DFT results

Ti₄NbGa₃ (101) (I4/mcm), d_slab = 6.7 Å by GGA-PBEsol → work function 3.90 eV
NbRuCu (110) (I4mm), d_slab = 11.4 Å by r2SCAN+D3(BJ)-ATM → work function 4.62 eV
NbPt₆Ni₂, (100) slab, ~11 Å thick, indexed on the ordered crystal's axes by GGA-PBEsol → work function 5.20 eV
SrAu₂Ga₂Sn (11-20) (P-3m1), d_slab = 4.5 Å by r2SCAN+SOC → work function 3.98 eV
Ta₂AgF₁₂ (P-1), two-dimensional crystal, 1-layer by HSE06+D3(BJ) → work function 9.24 eV
Ca₂Cu₂Sn (010) (C2/c), d_slab = 11.2 Å by r²SCAN → work function 3.25 eV
CaRu₂C₂ (100) (I4/mmm), d_slab = 7.5 Å by TM → work function 4.40 eV
Ba₆Mg₅Ag (010) (Cmmm), d_slab = 9.0 Å by r²SCAN → work function 2.65 eV
CaNi₂Cu₄ (101) (I4/mmm), d_slab = 11.3 Å by vdW-DF-cx → work function 4.51 eV
namansilite (NaMnSi₂O₆), (001)-oriented surface, d_slab = 10.4 Å by GGA-PBEsol → work function 6.17 eV
MgRh₃In₂ (110) (P4/mmm), d_slab = 9.0 Å by TM → work function 4.47 eV
K3Sb2 (C2/c), (110) surface, 12.9 Å film by vdW-DF3-opt2 → work function 2.71 eV
Mg₄CuGa (001) (C2/c), d_slab = 4.8 Å by SG4 → work function 3.47 eV
Zr₃CoGe₂ (100) (Pnma), d_slab = 10.6 Å by vdW-DF-cx → work function 4.11 eV
Nb₂MoGe₆ (001) (C222), d_slab = 6.7 Å by LDA → work function 4.24 eV
ScZrPtPd, (110) slab, thickness t ≈ 9 Å by rVV10 → work function 3.90 eV
Ca₃AuIn₃Ge₂ (10-10) (P-62m), d_slab = 19.0 Å by optB88-vdW → work function 3.34 eV
MgCu₃Zn₂ (10-10) (P6₃/mmc), d_slab = 7.2 Å by HSE03 → work function 4.30 eV
Sc₄FeGa (110) (C2/c), d_slab = 12.5 Å by LDA → work function 3.59 eV
ScZrZn₂ (010) (Cmcm), d_slab = 14.0 Å by r²SCAN → work function 4.02 eV
C54 TiGe2 (Fddd), (010) surface, 10.7 Å film by optB88-vdW → work function 4.72 eV
Y₆N₅F, (010) slab, parent-cubic {110} orientation, with a thickness of about 10 Å by HSE → work function 3.03 eV
CaRhBi2 (P4/nmm), (100) surface, 9.0 Å film by LDA → work function 3.98 eV
CrRh₂Te₄ (001) (C2/m), d_slab = 11.8 Å by HISS → work function 5.07 eV
NbWS₂Se₂ (C2/m), two-dimensional crystal, N = 2 layers by mTASK → work function 5.51 eV
Pt₆Ni₅P (001) (Immm), d_slab = 11.5 Å by r2SCAN+rVV10 → work function 5.31 eV
IrRh₂In₄, (10-11) slab, thickness ≈ 8 Å, indices referred to the ordered cell, Ga substituted for the outermost In by MS-B86bl → work function 4.17 eV
Nb₅Cu (110) (P4/mmm), d_slab = 9.3 Å by GGA-PBEsol → work function 4.53 eV
Hf₃Ti₂TaN₆ (010) (C2/m), d_slab = 9.3 Å by r²SCAN → work function 3.13 eV
YPdGa₂ (010) (Cmcm), d_slab = 15.0 Å by r²SCAN → work function 3.34 eV
TaNbAgS₄, neutral silver on the niobium site (Ag_Nb) in a sheet, 28 atoms per supercell by optB86b-vdW (remark: doubtful) → work function 5.59 eV
IrPd₂Sn₄, (10-11) slab, thickness ≈ 11 Å, indices referred to the ordered cell, Pb substituted for the outermost Sn by r²SCAN → work function 3.97 eV